the gas-phase dissociative electron attachment e⁻ + GeClI → GeCl⁻ + I; ωB97M-V//ωB97X-D3(BJ) (remark: not checked against measurements); Eth (thermochemical, 0 K) 1.42 eV
gas-phase dissociative ionization e⁻ + MgEtCl → MgCl⁺ + C2H5 + 2 e⁻; r2SCAN-D4//ωB97X-D3(BJ) (remark: not checked against measurements); Eth (thermochemical, 0 K) 9.89 eV
H⁻ production by DEA to gas-phase SnH2(SiH3) with SnH(SiH3) as the neutral fragment; PBE0-D3(BJ)//ωB97X-D3(BJ) (remark: not checked against measurements); Eth (thermochemical, 0 K) 1.54 eV
gas-phase dissociative ionization e⁻ + HfCl(OMe)3 → HfCl(OMe)2 + OCH3⁺ (rearranged) + 2 e⁻; PBE0-D3(BJ)//ωB97X-D3(BJ) (remark: not checked against measurements); Eth (thermochemical, 0 K) 12.32 eV
O⁺ fragment ion production via e⁻ + OsO2F → OsOF + O⁺ + 2e⁻ in the gas phase; r2SCAN-D4//ωB97X-D3(BJ) (remark: not checked against measurements); Eth (thermochemical, 0 K) 20.48 eV
gas-phase dissociative ionization e⁻ + Sb(OEt) → Sb⁺ + OEt + 2 e⁻; CCSD(T)//ωB97X-D3(BJ) (remark: not checked against measurements; an atom's spin-orbit lowering may be too small; a structure keeps a stray imaginary mode); Eth (thermochemical, 0 K) 11.16 eV
gas-phase dissociative electron attachment e⁻ + B(CH2Ph)Cl2 → B(CH2Ph)Cl⁻ + Cl; r2SCAN-D4//ωB97X-D3(BJ) (remark: not checked against measurements); Eth (thermochemical, 0 K) 4.45 eV
gas-phase dissociative electron attachment e⁻ + SiH2MeCl → SiHMeCl + H⁻; B2GP-PLYP-D3(BJ)//ωB97X-D3(BJ) (remark: not checked against measurements); Eth (thermochemical, 0 K) 3.34 eV
gas-phase dissociative ionization e⁻ + Nb(NtBu)(NEt2)3 → Nb(NEt2)3⁺ (rearranged) + NtBu + 2 e⁻; ωB97M-V//ωB97X-D3(BJ) (remark: not checked against measurements); Eth (thermochemical, 0 K) 10.46 eV
gas-phase dissociative electron attachment e⁻ + SiH2(SMe2) → SiH2⁻ + Me2S; PBE0-D3(BJ)//ωB97X-D3(BJ) (remark: not checked against measurements); Eth (thermochemical, 0 K) 0.07 eV
the gas-phase dissociative electron attachment e⁻ + GaF(OH) → Ga(OH) + F⁻; ωB97M-V//ωB97X-D3(BJ) (remark: not checked against measurements); Eth (thermochemical, 0 K) -0.22 eV
gas-phase dissociative electron attachment e⁻ + AcOEt → CH3CHOC(O)CH3 + H⁻, parent molecule: ethyl acetate; r2SCAN-D4//ωB97X-D3(BJ) (remark: not checked against measurements); Eth (thermochemical, 0 K) 3.18 eV
gas-phase dissociative ionization e⁻ + Ru(allyl)I(CO) → Ru(allyl)(CO) + I⁺ + 2 e⁻; B2GP-PLYP-D3(BJ)//ωB97X-D3(BJ) (remark: not checked against measurements; includes a large, rough spin-orbit shift); Eth (thermochemical, 0 K) 13.40 eV
gas-phase dissociative ionization e⁻ + In(MeCp)Me2 → InMe2 + MeCp⁺ + 2 e⁻; PBE0-D3(BJ)//ωB97X-D3(BJ) (remark: not checked against measurements; a ground state's spin is unsure); Eth (thermochemical, 0 K) 10.33 eV
the gas-phase ion-pair formation e⁻ + SeMe(iPr) → Se(iPr)⁻ + CH3⁺ + e⁻; ωB97M-V//ωB97X-D3(BJ) (remark: not checked against measurements); Eth (thermochemical, 0 K) 10.55 eV
the gas-phase dissociative ionization e⁻ + COBr → CO + Br⁺ + 2 e⁻; r2SCAN-D4//ωB97X-D3(BJ) (remark: not checked against measurements); Eth (thermochemical, 0 K) 12.15 eV